{"formula": "Pt3CoFe4", "sg": "P4/mmm", "xc": "BEEF-vdW", "net spin moment [μB/atom]": 1.76}
{"formula": "NaBaHgBi", "sg": "F-43m", "case": "+1.5% biaxial strain in the (111) plane", "xc": "vdW-DF-C09", "computed E_gap [eV]": 0.61}
{"formula": "PbMg2Cl6", "sg": "P-31m", "xc": "DFT-r2SCAN", "remark": "doubtful", "hole effective mass (harmonic mean over directions) [mₑ]": 1.203}
{"formula": "RbSbSeTe", "sg": "R3m", "xc": "DFT-PBEsol", "formation enthalpy [eV atom⁻¹]": -0.59}
{"formula": "CdAg2GeSSe3", "sg": "Amm2", "xc": "DFT-r2SCAN", "computed E_gap [eV]": 0.39}
{"formula": "La3RuSn", "sg": "Pm-3m", "xc": "vdW-DF-cx", "ν_VRH": 0.283, "vL (polycrystal) [km s⁻¹]": 3.828, "isotropic aggregate VS [km s⁻¹]": 2.107, "θD from the mean sound velocity [K]": 221.3}
{"formula": "PdAg3PtNb", "sg": "Pm", "case": "chemically ordered, Amm2", "xc": "HSEsol", "D(E) averaged from about 0.4 eV below to about 0.4 eV above EF [states/eV per atom]": 0.444}
{"formula": "Zn6HfY5", "sg": "Immm", "xc": "DFT-HSE06", "computed E_gap [eV]": 0.00}
{"formula": "TaLaN2O", "sg": "Fmmm", "xc": "MACE-MPA-0 (machine-learned potential)", "average volume per atom [Å^3/atom]": 13.3}
{"formula": "SnHgAg2S2Se2", "sg": "Cm", "xc": "DFT-PBEsol", "configurational energy (Fmm2 ordering taken as zero) [meV/atom]": -0.977}
{"formula": "Ni2LaO4", "sg": "I41/a", "xc": "DFT-r2SCAN", "K0 [GPa]": 169}
{"formula": "Bi2SrO6", "sg": "P-31m", "xc": "DFT-HSE06", "electron effective mass [mₑ]": 0.40}
{"formula": "BaYCo2O5", "sg": "P4/mmm", "case": "spins ferromagnetic", "xc": "MGGAC", "D(E) averaged from about 0.2 eV below to about 0.2 eV above EF [states/eV per atom]": 0.349, "spin polarization near the Fermi level [%]": -57.53, "largest local magnetic moment (spin contribution) [μB]": 2.492}
{"formula": "PbN3Cl", "sg": "P21/m", "xc": "GW (G₀W₀@r2SCAN)", "strong optical absorption onset E_onset at 10 μm⁻¹ [eV]": 4.483, "R(589 nm) [%]": 14.94, "refractive index n (λ = 589 nm)": 2.260, "absorption index k at 589 nm": 0.000, "refractive index n (λ = 193 nm)": 2.308, "absorption index k at 193 nm": 1.665}
{"formula": "SrSbS4", "sg": "P-1", "case": "+3% biaxial strain in (001), no Poisson relaxation", "xc": "DFT-r2SCAN", "avg. NN distance rNN [Å]": 2.434, "shortest S nearest-neighbour distance [Å]": 2.078, "longest S bond length in the first coordination shell [Å]": 2.980}
{"formula": "Mn2B2Sn", "sg": "Cmmm", "xc": "DFT-PBEsol", "formation enthalpy [eV atom⁻¹]": -0.11}
{"formula": "VFeSrF7", "sg": "C2", "xc": "PBE+U", "average volume per atom [Å^3/atom]": 13.9}
{"formula": "U2N2Te", "sg": "I4/mmm", "case": "shear strain of +1.8% between the [100] and [001] directions", "xc": "DFT-HSE06", "remark": "doubtful", "computed E_gap [eV]": 0.42}
{"formula": "Mg5BeS3Se3", "sg": "P3m1", "xc": "MS1", "hole effective mass (harmonic mean over directions) [mₑ]": 0.784}
{"formula": "CsRbBa2P2", "sg": "P-4m2", "xc": "AM05", "hole effective mass (harmonic mean over directions) [mₑ]": 0.991, "shear modulus (VRH average) [GPa]": 6.89, "VRH-averaged elastic modulus E [GPa]": 18.72, "elastic stiffness constant C11 [GPa]": 31.78, "elastic stiffness constant C12 [GPa]": 22.84}
{"formula": "FeY2C", "sg": "Immm", "case": "AFM, alternating (001) planes", "xc": "GAM", "net spin moment [μB/atom]": 0.00}
{"formula": "AlRh3Gd2", "sg": "R-3m", "xc": "DFT-HSE06", "K0 [GPa]": 131}
{"formula": "Na2Li2CaBi2", "sg": "R-3m", "xc": "DFT-PBEsol", "shear modulus (VRH average) [GPa]": 18.85, "VRH-averaged elastic modulus E [GPa]": 45.53, "elastic stiffness constant C11 [GPa]": 57.30, "elastic stiffness constant C12 [GPa]": 11.64, "elastic stiffness constant C13 [GPa]": 13.90}
{"formula": "ordered In0.5Ga0.25Al0.25Sb", "sg": "Amm2", "case": "+1% biaxial strain in (001), no Poisson relaxation", "xc": "DFT-r2SCAN", "computed minimum direct energy gap [eV]": 0.146}